Calculated properties

Calculations on the (110) surface of IrIn2 in Fm-3m (11.2 Å film) with optB88-vdW (remark: doubtful) yield an electronic density of states near the Fermi level (within about 0.2 eV) of 0.460 states/eV per atom.
With hybrid DFT (HSE06), we obtain for Zr₂GaN (zirconium gallium nitride) in R3m an electronic density of states near the Fermi level (within about 0.2 eV) of 0.310 states/eV per atom and an average v_F of 5.729 10⁵ m/s.
Calculations on the (110) facet of Fe-Ir-Al compound Fe₂IrAl₃ in P4/mmm (thickness t = 6.2 Å) with DFT (r2SCAN) yield an electronic density of states near the Fermi level (within about 0.2 eV) of 0.478 states/eV per atom, a spin polarization near the Fermi level of -11.61 % and a maximum site-projected spin moment of 2.751 μ_B.
Calculations on ordered Hf₀.₅Ti₀.₅NbGe(100) in I4mm (thickness t = 7.6 Å) with DFT-PBEsol yield an electronic density of states near the Fermi level (within about 0.2 eV) of 1.189 states/eV per atom.
Calculations on Nb₂O₂F₃(001) in C2/c (thickness t = 8.1 Å) with hybrid DFT (HSE06) yield an electronic density of states near the Fermi level (within about 0.2 eV) of 0.349 states/eV per atom.
With DFT-PBEsol, we obtain for the (11-20) facet of Ta-Cu-Al compound Ta₃Cu₂Al₃ in P3m1 (thickness t = 8.7 Å) an electronic density of states near the Fermi level (within about 0.2 eV) of 0.589 states/eV per atom.
With DFT (r2SCAN), we obtain for the (11-20) surface of PdAu3Sn6 in P3m1 (4.5 Å film) an electronic density of states near the Fermi level (within about 0.2 eV) of 0.558 states/eV per atom.
Calculations on beta-wolfram with DFT-PBEsol (remark: doubtful) yield an electronic density of states near the Fermi level (within about 0.2 eV) of 0.308 states/eV per atom.
With optPBE-vdW, we obtain for the Pt-Ni-Ag compound Pt₂NiAg in P4/mmm an electronic density of states near the Fermi level (within about 0.2 eV) of 0.996 states/eV per atom, an average v_F of 3.387 10⁵ m/s, a spin polarization near the Fermi level of -45.53 % and a maximum site-projected spin moment of 0.754 μ_B.
Calculations on the (110) facet of Mg-Y-Cu compound Mg₂Y₂Cu in Ibam (thickness t = 11.5 Å) with DFT (r2SCAN) yield an electronic density of states near the Fermi level (within about 0.2 eV) of 1.009 states/eV per atom.
Calculations on the (11-20) facet of Hf-Au-Al compound HfAuAl in P6₃/mmc (thickness t = 8.9 Å) with DFT (r2SCAN) yield an electronic density of states near the Fermi level (within about 0.2 eV) of 0.853 states/eV per atom.
With DFT (r2SCAN), we obtain for Sc5Bi4Se in I4/mmm an electronic density of states near the Fermi level (within about 0.2 eV) of 0.285 states/eV per atom.